amorphous InGaZnO4, O atom (bonded to 1 In, 2 Ga and 1 Zn; 2.91 Å from the defect) at interstitial H (charge -1; as H on metal; nearest metals In at 1.8 Å, Zn at 2.0 Å, In at 2.2 Å, In at 2.7 Å and Zn at 2.8 Å)
functional: LAK on r²SCAN geometries
remark: such values missed their lab check; a learned potential made the glass; usually not the lowest form at this charge
C_Q(¹⁷O): 3.61 MHz